{"compound": "Pt4P3N5", "space_group": "R3", "method": "HISS", "remark": "doubtful: it includes the strain energy of another functional's geometry", "ΔE_mix vs. Pa-3 PtN2 and Pa-3 PtP2 [meV atom⁻¹]": 42.44}
{"compound": "PtPN", "space_group": "P213", "method": "optB86b-vdW", "remark": "doubtful: it includes the strain energy of another functional's geometry", "ΔE_mix vs. Pa-3 PtN2 and Pa-3 PtP2 [meV atom⁻¹]": -122.3}